Simulation summary

gallium fluoride (10-10) surface (R-3c, #167), film thickness 7.2 Å | PBEsol | average nearest-neighbor distance 1.845 angstrom | film thickness t from the outermost nuclear positions 8.351 angstrom | minimum distance between any two atoms 1.764 angstrom
ordered Sn0.125Si0.875C (Pm, #6) | r2SCAN | calculated maximum bandgap in the neighbourhood of the Fermi energy 1.863 eV | calculated E_LUMO − E_HOMO 1.863 eV
tetragonal WSi2 (I4/mmm), under -2.4% of biaxial strain in the (001) plane | r²SCAN+rVV10 | DOS within ~0.4 eV of E_F 0.113 states/eV per atom
Cd4S3Se (Cm), (010) surface, 4.2 Å film | LDA (remark: doubtful: it includes the strain energy of another functional's geometry) | surface energy γ 0.39 J/m2